DD-PBE0 on HSE06 geometries predicts that Mg on Ti's site next to a vacancy of O in tetragonal SrTiO3 (I4/mcm) (charge +1, spin 1/2, on the O site with 4 Sr and 2 Ti at a mean 2.49 Å, about C1 symmetry, nucleus: Sr with 12 O at 2.63 to 2.93 Å, 2.89 Å from the atom with the most spin) (remark: this charge is never the stable one; some of the distortion may be the host's own; the sign means little, as η is near 1) has a ⁸⁷Sr quadrupole coupling e²Qq/h of 21.2 MHz.
PBEsol on HSE06 geometries predicts that the S–Sr complex (S<sub>O</sub>–Sr<sub>Hf</sub>) in monoclinic HfO<sub>2</sub> (#14) (charge +1, spin 1/2, on the O site with 3 Hf at a mean 2.08 Å, about C1 symmetry, nucleus: Sr with 6 O at 2.25 to 2.51 Å and 1 S at 2.74 Å, part of the defect, 2.74 Å from the atom with the most spin) (remark: this charge is never the stable one) has a ⁸⁷Sr quadrupole coupling e²Qq/h of 74.6 MHz and a Voronoi spin population of the atom of 0.022 electrons.
PBEsol on HSE06 geometries gives the C–Sr complex (C<sub>O</sub>–Sr<sub>Hf</sub>) in HfZrO<sub>4</sub> (#7) (polar orthorhombic phase, Hf and Zr in alternate (001) planes, charge +1, spin 1/2, on the O site with 2 Hf and 2 Zr at a mean 2.19 Å, about C1 symmetry, nucleus: Sr with 7 O at 2.26 to 3.08 Å, part of the defect, 3.13 Å from the atom with the most spin) (remark: this charge is never the stable one) a ⁸⁷Sr quadrupole coupling e²Qq/h of 97.8 MHz and a Voronoi spin population of the atom of -0.001 electrons.